Calculated properties

Formula; System; Functional; Result
tetragonal hafnium oxide; neutral Va_O center, Hf-rich case, periodic cell with 24 atoms; PET-OMat-S (machine-learned potential); formation energy E_f 0.94 eV
SeTeW; neutral Va_Se center in a sheet, calculated in a cell of 36 atoms; PBEsol; VBM depth below vacuum 4.85 eV